{"formula": "O-covered Mo(110) (0.50 ML, threefold sites, 2×1)", "case": "C atom (bonded to H and 2 C, and to 2 Mo of the surface) of intact adsorbed MgCp2, surface concentration Γ = 0.89 nm⁻²", "xc": "r²SCAN on r²SCAN+rVV10 geometries", "remark": "partly dissociated, with a bond stretched by over 18%", "ground-state q_Bader(C) [e]": -0.33, "C Bader charge (core-hole state, incl. hole charge) [e]": -1.25, "increase in the adsorbate's Bader electron population with the core hole (an overestimate of the charge transfer)": 0.63}
{"formula": "4H-SiC(0001), with one OH on each top Si atom", "case": "ordered monolayer of the aminosilane C22H49NSi (O-H* + R-SiMe2(NMe2) → O-SiMe2R* + HNMe2, R = octadecyl), 3.05 × 10¹⁴ molecules/cm², 1 per cell", "xc": "r²SCAN+rVV10 on rev-vdW-DF2 geometries", "remark": "not checked against measurements; on the hexagonally stacked one of this polytype's two terraces", "ΔE_rxn per molecule (vs uncoated surface + gas, negative if favourable) [eV]": -1.39}
{"formula": "monoclinic ZrO2", "sg": "P21/c", "case": "Ir on Zr's site, in its lowest form at each charge", "xc": "DD-r²SCAN", "remark": "not checked against measurements", "ε(1-/0) − E_v [eV]": 3.00, "rate of change with pressure of E_T − E_V for the (0/-1) level [meV/GPa]": 17, "rate of change with pressure of E_C − E_T for the (0/-1) level [meV/GPa]": -15}
{"formula": "adsorbed CCHCHCCHCC on Rh(211)", "xc": "rev-vdW-DF2", "net Bader charge of the adsorbate [e]": -1.05, "ΔΦ upon adsorption (1 adsorbate per 1.07 nm²) [eV]": -0.52, "top harmonic vibrational frequency of the adsorbed species [cm-1]": 3008}
{"formula": "Ir3 cluster on Co(0001)", "case": "lowest total energy among the structures sampled, no cluster-surface reaction", "xc": "RPBE", "remark": "the same calculation in r2SCAN+rVV10 missed its lab check", "energy gain per atom on clustering of isolated adatoms (positive if clustering is favourable) [eV]": 0.35, "ΔE for detaching one adatom to infinite separation on the surface [eV]": 0.72, "ΔE per atom relative to bulk metal [eV]": 1.20, "cohesive energy per atom of the adsorbed cluster, including its bonding to the surface, vs. free atoms (positive = bound) [eV]": 5.32}
{"formula": "amorphous InGaZnO4 (quenching rate = 3 K/ps) containing one interstitial H2 molecule", "case": "Fermi energy at the conduction band edge, relative to gaseous H2", "xc": "HISS", "remark": "a learned potential made the glass; not checked against measurements", "σ(E_form) over void-adjacent sites (intact H2, q = 0) [eV]": 0.07}
{"formula": "hydroxylated monoclinic HfO2(-111) surface (2.3 terminal OH/nm², 2.3 bridging OH/nm²)", "case": "Br atom (in Br3Hf; bonded to Hf, and to Hf of the surface; Br-Hf 2.66 Å, Br-surface Hf 2.87 Å) of the adsorbed product of the step O-H* + HfBr4 → O-HfBr3* + HBr, surface concentration Γ = 0.76 nm⁻²", "xc": "PBEsol ΔSCF on r²SCAN+rVV10 geometries", "remark": "not checked against measurements; the product may have lower forms", "E_B(Br 3d5/2) − E_B(Br 3d5/2, Br bonded to Hf in HfBr4 gas) [eV]": -2.08}
{"formula": "gas-phase dissociation WO(NMe2)2⁺ → WO(NMe2) + NMe2⁺", "xc": "ωB97M-V//ωB97X-D3(BJ)", "remark": "not checked against measurements; a ground state's spin is unsure; the ion is taken intact, though it has a lower isomer", "E_diss at 0 K [eV]": 6.57}
{"formula": "polar orthorhombic (Pca21) Hf0.5Zr0.5O2 with Ca on 6.25% of the cation sites and compensating vacancies on 3.12% of the O sites", "case": "0 GPa, Hf15Zr15Ca2O62 quasirandom supercell, single configuration, single domain, 1-axis on the long axis, 3-axis on the polarization vector as defined from cubic fluorite", "xc": "r²SCAN+rVV10", "remark": "not checked against measurements", "e33 piezoelectric coefficient [C/m2]": -1.20, "e31 piezoelectric coefficient [C/m2]": -0.90, "e32 piezoelectric coefficient [C/m2]": -1.57, "e15 piezoelectric coefficient [C/m2]": -0.14, "e24 piezoelectric coefficient [C/m2]": 0.60}
{"formula": "splitting of adsorbed SiH2Cl into adsorbed SiHCl and one hydrogen adatom on the silicon-terminated (10-11) plane of hexagonal MoSi2", "xc": "RPBE//rev-vdW-DF2", "remark": "a pose with a barely broken bond is lower; no saddle, as the path falls straight to the products", "maximum energy along the proposed reaction path, relative to the adsorbed reactant [eV]": 0.00}
{"formula": "reaction Cu(hfac)2* → Cu(CF3C(O)CC(CF3)O)(hfac)* + H* on Al-terminated θ-CuAl2(001) precovered with 3.8 C2H5 per nm²", "case": "1.83 nm² cell, hfac: hexafluoroacetylacetonate", "xc": "RPBE//rev-vdW-DF2", "remark": "the surface itself rearranges; the barrier may be too high, as the path starts above the reactants' lowest state; the layer rearranges into a higher form than its reference, and a lower one may exist; the reactant is unbound in this method, so this means little", "activation energy (E_a) relative to the adsorbed reactant state [eV]": 2.33}
{"formula": "Mo_4 cluster on monolayer MoTe2", "case": "unreacted on the surface", "xc": "r²SCAN+rVV10", "remark": "this method missed its lab check; the program warned about an electronic state", "energy of the heaped or upright form less the flat-lying form [eV]": -0.39}
{"formula": "vacuum-separated Hf0.5Zr0.5O2 (100) slab containing 6 cation planes and constructed from the non-centrosymmetric orthorhombic structure (space group Pca2_1)", "case": "polar c axis, layer-by-layer Hf/Zr ordering, 1 adsorbed HF per face per 26 Å² surface unit cell", "xc": "HSE06 on r²SCAN+rVV10 geometries", "remark": "not checked against measurements; sensitive to the arrangement of H", "vacuum level of the positively polarized surface relative to the negatively polarized surface [eV]": -0.22, "ionisation potential shift relative to the clean slab (measured from the bulk valence band maximum, averaged over the two faces) [eV]": 0.16}
{"formula": "single Ru adatom on Ta(110) with Sn in a quarter of its top layer", "xc": "DFT-PBEsol", "remark": "not checked against measurements; the added element's arrangement is assumed", "energy barrier for the exchange mechanism with a surface atom [eV]": 0.856}
{"formula": "gas-phase reaction InH2(OH) → InH + H2O", "xc": "r²SCAN-D4//PBE0-D3(BJ)", "remark": "not checked against measurements", "298 K reaction enthalpy [kJ/mol]": 54.6}
{"formula": "Mo(NH2)F5* decomposition to Mo(NH2)F4* + F* over Mo/N-terminated β-Mo2N(001)", "xc": "RPBE//rev-vdW-DF2", "remark": "this method puts whole depositions too far uphill", "ΔE_rxn (species adsorbed separately) [eV]": -2.11}